DFT results

Task: estimate the DFT-HSE06 result for the B–vacancy complex (B_{Al}–V_{N}) in aluminum nitride (charge +2, spin 1/2, about Cs symmetry, nucleus: N with 4 Al at 1.84 to 1.91 Å, 1.84 Å from the atom with the most spin, mean of 2 alike).
Answer: net p spin on the atom (in its PAW sphere) 0.019 electrons

Task: estimate the DFT-HSE06 result for Re replacing Si (Re_{Si}) in beta-silicon nitride in P6_3/m (charge 0, spin 1/2, about Cs symmetry, nucleus: N with 2 Si at 1.69 to 1.71 Å and 1 Re at 1.92 Å, 1.92 Å from the atom with the most spin, mean of 2 alike).
Answer: net p spin on the atom (in its PAW sphere) 0.049 electrons

Task: estimate the DFT-HSE06 result for Al on Si's site next to interstitial Li in α-quartz SiO2 in P3221 (charge +1, spin 1/2, about C1 symmetry, nucleus: O with 2 Si at 1.59 to 1.64 Å, 2.58 Å from the atom with the most spin) (remark: HSE06, which gave the structure, may spread the hole too far).
Answer: net p spin on the atom (in its PAW sphere) 0.039 electrons

Q: What does DFT-HSE06 give for the C–La complex (C_{O}–La_{Zr}) in HZO in Pc (polar orthorhombic phase, Hf and Zr in alternate (001) planes, charge 0, spin 1/2, on the O site with 1 Hf and 2 Zr at a mean 2.11 Å, about C1 symmetry, nucleus: O with 1 C at 1.44 Å, 2 Hf at 2.28 to 2.37 Å and 2 Zr at 2.37 to 2.38 Å, 1.44 Å from the atom with the most spin)?
A: The net p spin on the atom (in its PAW sphere) is 0.062 electrons.

Task: estimate the DFT-HSE06 result for Si on Hf's site next to Y on Hf's site in HfSiO4 in I41/amd (charge -2, spin 1/2, about C1 symmetry, nucleus: O with 2 Si at 1.65 to 1.74 Å and 1 Y at 2.32 Å, 1.74 Å from the atom with the most spin).
Answer: net p spin on the atom (in its PAW sphere) 0.032 electrons

Q: What does DFT-HSE06 give for Rh on Ti's site in tetragonal SrTiO3 in I4/mcm (charge +1, spin 1, about C1 symmetry, nucleus: O with 1 Rh at 1.86 Å, 1 Ti at 2.14 Å and 2 Sr at 2.68 to 2.75 Å, 1.86 Å from the atom with the most spin) (remark: some of the distortion may be the host's own)?
A: The net p spin on the atom (in its PAW sphere) is 0.251 electrons.

Task: estimate the DFT-HSE06 result for La on Zr's site next to a vacancy of O in monoclinic ZrO2 in P21/c (charge -2, spin 1/2, on the O site with 3 Zr at a mean 2.09 Å, about C1 symmetry, nucleus: O with 4 Zr at 2.11 to 2.46 Å, 2.46 Å from the atom with the most spin).
Answer: net p spin on the atom (in its PAW sphere) 0.003 electrons

Task: estimate the DFT-HSE06 result for Al on Y's site next to a vacancy of O in cubic Y2O3 in Ia-3 (charge +1, spin 1/2, on the Y site with 6 O at a mean 2.28 Å, about C1 symmetry, nucleus: O with 1 Al at 1.88 Å and 3 Y at 2.39 to 2.55 Å, 4.38 Å from the atom with the most spin).
Answer: net p spin on the atom (in its PAW sphere) 0.007 electrons

Q: What does DFT-HSE06 give for Ca on Al's site next to Ca on Al's site in α-Al2O3 in R-3c (charge -1, spin 1/2, about C1 symmetry, nucleus: O with 2 Al at 1.85 to 1.92 Å and 2 Ca at 2.12 to 2.22 Å, with the most spin)?
A: The net p spin on the atom (in its PAW sphere) is 0.430 electrons.

Task: estimate the DFT-HSE06 result for the Al–Al complex (Al_{La}–Al_{La}) in hexagonal lanthanum oxide (charge +1, spin 1/2, about C1 symmetry, nucleus: O with 1 Al at 1.77 Å and 3 La at 2.53 to 2.66 Å, 3.04 Å from the atom with the most spin, mean of 2 alike).
Answer: net p spin on the atom (in its PAW sphere) 0.025 electrons

Task: estimate the DFT-HSE06 result for the Mg–H complex (Mg_{Ti}–H_{i}) in rutile (titanium dioxide) (charge 0, spin 1/2, about C1 symmetry, nucleus: Ti with 6 O at 1.84 to 2.09 Å, 2.09 Å from the atom with the most spin) (remark: this charge is never the stable one).
Answer: net p spin on the atom (in its PAW sphere) -0.003 electrons and net d spin on the atom (in its PAW sphere) -0.017 electrons

Task: estimate the DFT-HSE06 result for the Al–Al complex (Al_{Hf}–Al_{Hf}) in o-hafnium oxide in Pca2_1 (charge -1, spin 1/2, about C1 symmetry, nucleus: O with 1 Al at 1.86 Å and 1 Hf at 2.20 Å, with the most spin) (remark: this charge is never the stable one; the electron may be partly the host's own).
Answer: net p spin on the atom (in its PAW sphere) 0.605 electrons